First-principles data

When In substituting for Al at the (211) twin boundary in θ-CuAl2 (substituting for Al 3.3 Å from the boundary plane, one solute atom per 0.74 nm²) is calculated with DFT (r2SCAN) (remark: not checked against measurements), the segregation energy from a substitutional site in bulk CuAl2 (negative if bound) is -0.09 eV.
We ran DFT (r2SCAN) on Cl substituting for Al at the coincidence interface of Al-terminated θ-CuAl2(001) with Ta-terminated WC-type TaN(0001) (substituting on the most open Al site, one solute atom per 1.08 nm², matched at 3:15 surface cells, rotated by 15°, TaN strained by 0.1% and -3.7%) (remark: not checked against measurements; an idealized interface, with no sites tried inside the TaN) and found that its segregation energy from a substitutional site in bulk CuAl2 (negative if bound) is -0.17 eV.